Computed values

According to rev-vdW-DF2, the band of the umbrella of CH3 bonded to N (mixed with the antisymmetric deformation of CH3 bonded to N; 2 modes per cell) at the reacting site after the step SiMe3(NMe2) → SiMe3* + NMe2* on W(110) with a (2×1) half-layer of O in threefold hollows (1.1 nm² cell) (remark: not checked against measurements; the product may have lower forms) has an infrared band strength per cell for out-of-plane polarisation of 0.1 km/mol. According to r2SCAN+rVV10, the band of the C-C stretch of CH3 bonded to C (mixed with the symmetric N-C stretch of CH bonded to two C and N; the 3rd highest in wavenumber of 3 such; one mode per cell) at the reacting site after the step SiH3(NiPr2) → SiH3* + NiPr2* on bare Mo(110) (1.1 nm² cell) (remark: not checked against measurements; the product may have lower forms) has an infrared band strength per cell for out-of-plane polarisation of 3.1 km/mol. According to rev-vdW-DF2, the band of the C-C stretch of CH3 bonded to C (mixed with the symmetric N-C stretch of CH bonded to two C and N; Ru-N stretch of N bonded to two C and Ru; the 4th highest in wavenumber of 4 such; one mode per cell) at the reacting site after the step SiH3(NiPr2) → SiH3* + NiPr2* on bare (0001)-oriented Ru (1.0 nm² cell) (remark: not checked against measurements; the product may have lower forms) has an infrared band strength per cell for out-of-plane polarisation of 4.3 km/mol. At the GGA-PBEsol level, the band of the symmetric Pt-C stretch of CH3 bonded to Pt (one mode per cell) at the reacting site after the step Pt(MeCp)Me3 → C9H15Pt* + H* (Pt(MeCp)Me3 dissociates at a C-H bond of the ring's methyl) on Ir(111), with a quarter layer of O in fcc hollows (2×2) (1.0 nm² cell) (remark: not checked against measurements; the product may have lower forms) shows an infrared band strength per cell for out-of-plane polarisation of 5.6 km/mol. At the r2SCAN+rVV10 level, the band of the bend of OH bonded to Hf and Mo (the higher in wavenumber of 2 such; one mode per cell) at the reacting site after the step O-MoF5* + H2O → O-MoF4(OH)* + HF (earlier: MoF6 binds at O-H and loses F as HF) on hydroxylated m-HfO₂(-111) (2.3 terminal OH and 2.3 μ-OH per nm²) (1.3 nm² cell) (remark: not checked against measurements; other bonds also changed, which the equation doesn't show; the product may have lower forms) shows an infrared band strength per cell for out-of-plane polarisation of 29 km/mol. At the r2SCAN+rVV10 level, the band of the Si-O stretch of O bonded to Si and Zr (one mode per cell) at the reacting site before the step Zr-O-H* + Hf(NMe2)4 → Zr-O-Hf(NMe2)3* + HNMe2 (earlier: ZrCl4 binds at O-H and loses Cl as HCl, then H2O replaces the grafted group's Cl with OH, releasing HCl (three times)) on α-cristobalite SiO₂(101) surface with 4.9 single silanol groups per nm² (1.6 nm² cell) (remark: not checked against measurements) shows an infrared band strength per cell for out-of-plane polarisation of 400 km/mol. At the GGA-PBEsol level, the band of the bend of OH bonded to Si (2 modes per cell) at the reacting site before the step O-H* + SiMe3(NMe2) → O-SiMe3* + HNMe2 on β-Si₃N₄(0001) (OH: 6.0 nm⁻², NH: 6.0 nm⁻²) (1.5 nm² cell) (remark: not checked against measurements; rough, from few k-points) shows an IR intensity per cell summed over both in-plane directions of 160 km/mol. At the GGA-PBEsol level, the band of the bend of OH bonded to Ga and In (the higher in wavenumber of 2 such; one mode per cell) at the reacting site after the step O-H* + O-MoO2Cl* → (O)2MoO2* + HCl (earlier: MoO2Cl2 binds at O-H and loses Cl as HCl) on amorphous InGaZnO₄ with 6.9 OH/nm² (1.2 nm² cell) (remark: not checked against measurements; one small patch, and a learned potential made the glass; the product may have lower forms; rough, from few k-points) shows an IR intensity per cell summed over both in-plane directions of 170 km/mol. According to rev-vdW-DF2, the band of the bend of SiH bonded to three Si (2 modes per cell) at the reacting site before the step O-H* + O-HfCl3* → (O)2HfCl2* + HCl (earlier: HfCl4 binds at O-H and loses Cl as HCl) on Si(100)-(2×1), with one OH and one H on each dimer, and every OH on the same side of the row (1.2 nm² cell) (remark: not checked against measurements) has an infrared band strength per cell for out-of-plane polarisation of 1.2 km/mol. According to rev-vdW-DF2, the band of the bend of CH bonded to two C and Rh (the 5th highest in wavenumber of 6 such; 2 modes per cell) at the reacting site after the step RuCp2 → Ru(C5H5)* + C5H5* on bare (111)-oriented Rh (1.0 nm² cell) (remark: not checked against measurements; the product may have lower forms) has an infrared band strength per cell for out-of-plane polarisation of 0.0 km/mol. According to r2SCAN+rVV10, the band of the O-H stretch of hydrogen-bonded OH bonded to Hf and two La (one mode per cell) at the reacting site before the step O-HfCl3* + H2O → O-HfCl2(OH)* + HCl (earlier: HfCl4 binds at O-H and loses Cl as HCl) on hydroxylated hexagonal La₂O₃(0001) with 10.0 × 10¹⁴ OH per cm² (1.2 nm² cell) (remark: not checked against measurements; one of several forms of this termination) has an infrared band strength per cell for out-of-plane polarisation of 0.0 km/mol. According to GGA-PBEsol, the band of the N-C stretch of CH3 bonded to N (mixed with the C-C stretch of CH3 bonded to C; the 3rd highest in wavenumber of 3 such; 3 modes per cell) at the reacting site after the step Hf(NEtMe)4 → Hf(NEtMe)3* + NEtMe* on pristine Ge(100) in the p(2×2) asymmetric-dimer structure (1.3 nm² cell) (remark: not checked against measurements; another conformer than in r2SCAN+rVV10; the product may have lower forms) has an infrared band strength per cell for out-of-plane polarisation of 8.8 km/mol.